DFT results

* Cu4ZrS4 (I-42m), -1.6% biaxial strain in the (110) plane: GGA-PBEsol average volume per atom 17 Å³/atom